First-principles data

We ran HSE06 on r2SCAN geometries on an O atom (bonded to 3 In and 1 Zn at 2.06 to 2.30 Å) (the lower in coupling of 2 such) in amorphous InGaZnO4 (cooled at 270 K/ps) (defect-free, quenched sample 4) (remark: such values missed their lab check; a learned potential made the glass; the sign means little, as η is near 1) and found that its quadrupole coupling C_Q of ¹⁷O is 2.00 MHz.